Computed values

compound & symmetry & system & method & remark & result \\
\hline
MgCd2Zn4Te7 & R3m & +1.5% biaxial strain in the (0001) plane & MACE-MPA-0 (machine-learned potential) & - & energy relative to the unstrained cell 3.418 meV/atom; mean in-plane stress, positive in tension 1.099 GPa \\
Zr8SiC3 & R-3m & - & r²SCAN & - & density of states within about 0.4 eV of the Fermi level 0.504 states/eV per atom \\
HgIrLi2 & I4/mmm & - & HSE06 & doubtful: it includes the strain energy of another functional's geometry & formation energy -0.13 eV/atom \\
TiMn2Ga5 & I4/mmm & - & PBEsol+DMFT & - & largest lasting moment of a d shell in the paramagnet 2.720 μB; largest instantaneous moment of a d shell 3.087 μB \\